First-principles data

α-cristobalite SiO2(101) surface with 4.9 single silanol groups per nm², band of the O-H stretch of weakly hydrogen-bonded OH bonded to Si (one mode per cell) at the reacting site before the step O-MoCl4* + H2S → O-MoCl3(SH)* + HCl (earlier: MoCl5 binds at O-H and loses Cl as HCl), cell area 1.6 nm² by r²SCAN+rVV10 (remark: such values missed their lab check in r2SCAN+rVV10; rough for a hydrogen-bonded group) => Morse-estimated fundamental ν_01 3497 cm-1
aminated monoclinic HfO2(001), with 3.8 bridging NH2 and 3.8 bridging OH per nm², band of the antisymmetric N-H stretch of weakly hydrogen-bonded NH2 bonded to two Hf (one mode per cell) at the reacting site after the step N-H* + MoO2Cl2 → N-MoO2Cl* + HCl, 1.1 nm² cell by r²SCAN+rVV10 (remark: such values missed their lab check in r2SCAN+rVV10; the product may have lower forms; rough for a hydrogen-bonded group) => Morse-estimated fundamental ν_01 3364 cm-1